At the r2SCAN+rVV10 level, the band of the Ge-H stretch of GeH bonded to three Ge (2 modes per cell) at the reacting site before the step Si2H6(g) → Si2H5* + H* (at two bonded surface atoms (bare Ge and bare Ge)) on otherwise H-covered Ge(110) (1.4 nm² cell) shows an average interatomic distance in the bonds that stretch of 1.547 Å and a Cartesian harmonic force constant k coupling the two atoms along their bond of 14.5 eV/Å². According to DFT-HSE06, interstitial Pt in alpha-quartz SiO2 (space group P3221) (in its lowest form at each charge) (remark: the supercell may bias an open shell's anisotropy; not checked against measurements) has a (+2/+1) charge transition level above the VBM at -1.5% hydrostatic volume change of 1.932 eV, a (+2/+1) charge transition level above the VBM at +1.5% hydrostatic volume change of 1.883 eV, a (+2/+1) charge transition level above the VBM at -2% biaxial strain in the (001) plane of 1.934 eV, an ε(+2/+1) − E_VBM for the lowest-energy orientation under [100] uniaxial stress at -1% strain of 1.917 eV and an ε(+2/+1) − E_VBM for the lowest-energy orientation under [100] uniaxial stress at +1% strain of 1.915 eV. According to transition-state theory on ωB97M-V//r2SCAN+rVV10, the reaction O-H* + HfCp2Me2 → O-Hf(C5H5)Me2* + CpH (HfCp2Me2 = bis(cyclopentadienyl)dimethylhafnium) on amorphous Ta2O5 with 4.7 OH/nm² (1.27 nm² cell, gas at 10 Pa) (remark: r2SCAN+rVV10 missed its lab check on sticking probabilities; one patch of a glass that a learned potential made; the slab has a lower form; with estimated vibrations) has a common logarithm of the forward reaction rate coefficient (per second, from the adsorbed state) at 250 °C of -2.3. At the scalar-relativistic CCSD(T) level, an isolated pair of neutral Ti and Se atoms (lowest electronic state found, head-on collision, by centre-of-mass energy) (remark: not checked against measurements) shows a minimum approach distance at an energy of 3000 eV of 0.3774 Å. According to rev-vdW-DF2, a vacancy of S in free-standing monolayer MoS2 (2H) under 2% biaxial compression has a stable charge state at midgap Fermi level of 0.00 e. At the RPBE ΔSCF on r2SCAN+rVV10 geometries level, a surface N atom (bonded to 5 Ti, and to Al of the adsorbate; 0.1 Å above the adsorbate-free surface's top heavy atom) beside intact adsorbed AlMe3 on pristine TiN(100) (coverage 0.86 per nm²) (remark: its lab check passed, but had no case like this) shows a N 1s BE (vs. E_F, one-point calibration to experiment) of 397.13 eV and a N 1s relative binding energy (substrate line set to zero) of -0.09 eV. According to LAK on r2SCAN geometries, a Ga atom (bonded to 4 O; 3.33 Å from the defect) at interstitial H (charge -1; as a hydroxyl; nearest metals Ga at 2.4 Å, In at 2.5 Å, In at 2.8 Å, In at 3.2 Å and Zn at 3.3 Å) in amorphous InGaZnO4 (cooled at 3 K/ps) (remark: such values missed their lab check; a learned potential made the glass; it may ionize in a larger cell; metals trap two of the electrons, and in HSE06 such forms are almost never as stable as charge +1; includes a lasting rearrangement of the glass) has a ⁷¹Ga quadrupolar coupling constant C_Q of -19.8 MHz. According to RPBE ΔSCF on r2SCAN+rVV10 geometries, an O atom (bonded to C, and to 3 Mo of the surface) of intact adsorbed EtCOOH on bare Mo(110) (coverage 0.89 per nm²) (remark: not checked against measurements) has a core-level O 1s binding-energy shift (relative to O bonded to C in gaseous EtCOOH, after adding the adsorbate-free surface's work function) of -1.72 eV. At the LC-ωPBE-D3(BJ)/SMD//B3LYP-D4 with no outer waters level, the aqueous conversion of [In(C4H5NO4)(H2O)3]⁺ (octahedral, singlet, ligand bound by 1 amine N and 2 carboxyl O) to [In(C4H6NO4)(OH)(H2O)4]⁺ (octahedral, singlet, ligand bound by 1 carboxyl O, protonated at amine N) (balanced by liquid water; ligand, in any protonation state: L-aspartate) (remark: not checked against measurements) shows a standard ΔG at 25 °C of 19.4 kJ mol⁻¹. According to transition-state theory on r2SCAN+rVV10, the reaction MoO2Br2 → MoO2Br* + Br* at a full inhibitor layer of acetylacetone (enol) (bound by Hacac + OH* → C5H7O2* + H2O; 3.6 per nm²), less one molecule per cell, on amorphous Al2O3 with 7.2 OH per nm² (1.11 nm² cell, gas at 10 Pa) (remark: not checked against measurements; a product has no bond to the surface, and might desorb; from a constrained structure, not a true saddle; one patch of a glass that a learned potential made; the product can fall back, so it assumes a further step that takes 1 s; the slab has a lower form; with estimated vibrations) has a base-10 logarithm of the per-site net rate in s⁻¹ at 250 °C, assuming no competing reactions of -2.8, a base-10 logarithm of the per-site net rate in s⁻¹ at 400 °C, assuming no competing reactions of -5.3 and a base-10 logarithm of the per-site net rate in s⁻¹ at 550 °C, assuming no competing reactions of -6.9. According to PBEsol on HSE06 geometries, V_N in GaN (charge 0, spin 1/2, about Cs symmetry, nucleus: Ga with 4 N at 1.94 to 1.95 Å, 5.57 Å from the atom with the most spin, mean of 4 alike) (remark: the isotropic part lacks core polarization) has a Fermi contact term for ⁶⁹Ga of 66.5 MHz and a Ga-69 dipolar hyperfine constant A_dip (A∥ = A_iso + 2A_dip) of 1.87 MHz. At the DFT-HSE06 level, Os on Zr's site in monoclinic ZrO2 (space group P21/c) (net spin 2 μB at charge +2 and 3 μB at charge +1) shows a ΔQ (+2/+1) of 4.78 amu^½ Å and a ΔR_max between charge states +2 and +1 of 0.52 Å.